First-principles data

SevenNet-l3i5 (machine-learned potential) run on AuGaTe2 (gold gallium telluride) (Cmmm), P4/mmm-type order, 67% pairs of dissimilar atoms finished: total-energy difference E − E(ordered P4/nmm) = -9.087 meV atom⁻¹